| compound | system | method | remark | solute-to-nearest-N distance for the P solute [Å] | net Bader charge of the P solute [e] | volume of the Voronoi polyhedron around the P solute [Å³] |
|---|---|---|---|---|---|---|
| phosphorus at the coincidence-lattice interface of copper (111) with the nitrogen-terminated (0001) face of WC-type TaN | ground-state solute site, one solute per 0.66 nm² of interface, lattice-matched at 4:3 surface cells with a 30° twist, TaN strained by -0.6% and -0.6% | DFT (r2SCAN) | an idealized interface, with no sites tried inside the TaN | 1.72 | 0.32 | 10.1 |